crystal  space group  method  remark  result
RuIr2Co3  P3m1  LAK  doubtful: it includes the strain energy of another functional's geometry  E_form 0.06 eV atom⁻¹
TiMoSeTe3  P3m1, #156  rev-vdW-DF2  -  a-axis lattice constant 3.570 Å; length of lattice vector c 13.53 Å; ρ_calc 6.732 g cm⁻³; mean distance to the closest neighbouring atom 2.684 Å